[HISS] sulfur vacancy with an added fluorine atom near the interface of amorphous SiO2 deposited on monolayer MoS2, 1.5 Å into the monolayer MoS2 from interface 1 (remark: one site in one model; shallow levels aren't counted): lowest-energy charge state when the Fermi level lies at the monolayer MoS2 valence-band edge = 1 e, ground-state defect charge q with ε_F at the monolayer MoS2 conduction-band minimum = -1 e
[HSE06+D3(BJ)] S vacancy with added NH near the interface of amorphous Al2O3 on single-layer MoS2, 1.5 Å into the monolayer MoS2 from interface 1 (remark: one site in one model; shallow levels aren't counted; the passivant doesn't stay bonded at the defect): lowest-energy charge state when the Fermi level lies at the monolayer MoS2 valence-band edge = 2 e, ground-state defect charge q with ε_F at the monolayer MoS2 conduction-band minimum = 0.00 e